DFT results

Task: estimate the r2SCAN meta-GGA result for Ca2Ag2Au in C2/m.
Answer: ΔHf -0.46 eV/atom